| Formula | Space group | Method | Result |
|---|---|---|---|
| Ca₂FeO₃Br | P4/nmm | r2SCAN+U+rVV10 shifted to the HSE06 gap | long-wavelength index of refraction 1.98; electronic contribution to the dielectric constant 3.91; index of refraction n for 589 nm light 2.03; birefringence in the long-wavelength limit 0.036; 589 nm birefringence 0.048; Abbe no. 24 |
| CoAl₃O₆ | R3 | r2SCAN+U shifted to the HSE06 gap | long-wavelength index of refraction 1.93; electronic contribution to the dielectric constant 3.72; index of refraction n for 589 nm light 1.97; birefringence in the long-wavelength limit 0.005; 589 nm birefringence 0.006; Abbe no. 31 |
| Ca₄Mg₄Fe₃H₂₂ | P-43m | r2SCAN shifted to the HSE06 gap | long-wavelength index of refraction 1.97; electronic contribution to the dielectric constant 3.87; index of refraction n for 589 nm light 2.01; Abbe no. 32; photon energy at which the direct absorption coefficient reaches 1 μm⁻¹ 4.17 eV; calculated blueshift of the absorption onset from the bandgap 0.36 eV |
| Zn₄MnS₅ | Cm | r2SCAN shifted to the HSE06 gap | long-wavelength index of refraction 2.28; electronic contribution to the dielectric constant 5.19; index of refraction n for 589 nm light 2.37; birefringence in the long-wavelength limit 0.018; 589 nm birefringence 0.025; Abbe no. 19 |
| CsNiIrF6 | Imma | r2SCAN+U shifted to the HSE06 gap | long-wavelength index of refraction 1.62; electronic contribution to the dielectric constant 2.63; index of refraction n for 589 nm light 1.64; birefringence in the long-wavelength limit 0.044; 589 nm birefringence 0.060; Abbe no. 39 |
| KFePO4 | P21/c | r2SCAN+U shifted to the HSE06 gap | long-wavelength index of refraction 1.62; electronic contribution to the dielectric constant 2.62; index of refraction n for 589 nm light 1.64; birefringence in the long-wavelength limit 0.008; 589 nm birefringence 0.009; Abbe no. 48 |
| Tl8NpS6 | R-3 | r2SCAN+rVV10 shifted to the HSE06 gap | long-wavelength index of refraction 2.97; electronic contribution to the dielectric constant 8.84; index of refraction n for 589 nm light 3.55; birefringence in the long-wavelength limit 0.052; 589 nm birefringence 0.160; photon energy at which the direct absorption coefficient reaches 1 μm⁻¹ 1.96 eV |
| Na₆Co(SO₄)₄·4H₂O | P-1 | r2SCAN+U shifted to the HSE06 gap | long-wavelength index of refraction 1.53; electronic contribution to the dielectric constant 2.36; index of refraction n for 589 nm light 1.54; birefringence in the long-wavelength limit 0.026; 589 nm birefringence 0.027; Abbe no. 79 |
| SrIn₂SnBr₆ | R3 | r2SCAN+rVV10 shifted to the HSE06 gap | long-wavelength index of refraction 2.09; electronic contribution to the dielectric constant 4.36; index of refraction n for 589 nm light 2.20; birefringence in the long-wavelength limit 0.050; 589 nm birefringence 0.052; Abbe no. 13 |
| C₅H₈N₄O₃ | P2₁ | r2SCAN+rVV10 shifted to the HSE06 gap | long-wavelength index of refraction 1.76; electronic contribution to the dielectric constant 3.09; index of refraction n for 589 nm light 1.81; birefringence in the long-wavelength limit 0.453; 589 nm birefringence 0.523; Abbe no. 18 |
| CuZnSi2O6 | C2/c | r2SCAN shifted to the HSE06 gap | long-wavelength index of refraction 1.69; electronic contribution to the dielectric constant 2.86; index of refraction n for 589 nm light 1.71; birefringence in the long-wavelength limit 0.067; 589 nm birefringence 0.070; Abbe no. 49 |
| Ga₂Te₃ | Imm2 | r2SCAN+rVV10 shifted to the HSE06 gap | long-wavelength index of refraction 3.05; electronic contribution to the dielectric constant 9.33; index of refraction n for 589 nm light 3.53; birefringence in the long-wavelength limit 0.093; 589 nm birefringence 0.576; photon energy at which the direct absorption coefficient reaches 1 μm⁻¹ 1.29 eV |
| MnInBr2Cl | P21/m | r2SCAN+U+rVV10 shifted to the HSE06 gap | long-wavelength index of refraction 2.06; electronic contribution to the dielectric constant 4.25; index of refraction n for 589 nm light 2.15; birefringence in the long-wavelength limit 0.057; 589 nm birefringence 0.079; Abbe no. 16 |
| Rb₂PuBr₄Cl₂ | C2/m | r2SCAN+rVV10 shifted to the HSE06 gap | long-wavelength index of refraction 1.85; electronic contribution to the dielectric constant 3.42; index of refraction n for 589 nm light 1.93; birefringence in the long-wavelength limit 0.056; 589 nm birefringence 0.093; photon energy at which the direct absorption coefficient reaches 1 μm⁻¹ 2.36 eV |
| In₂Sn₂S₅ | C2/m | r2SCAN+rVV10 shifted to the HSE06 gap | long-wavelength index of refraction 2.87; electronic contribution to the dielectric constant 8.22; index of refraction n for 589 nm light 3.38; birefringence in the long-wavelength limit 0.382; 589 nm birefringence 0.942; photon energy at which the direct absorption coefficient reaches 1 μm⁻¹ 1.02 eV |
| Bi₂Sn₃S₈ | C2/m | r2SCAN shifted to the HSE06 gap with spin–orbit coupling | long-wavelength index of refraction 3.40; electronic contribution to the dielectric constant 11.6; index of refraction n for 589 nm light 3.09; birefringence in the long-wavelength limit 0.817; 589 nm birefringence 0.821; photon energy at which the direct absorption coefficient reaches 1 μm⁻¹ 0.95 eV |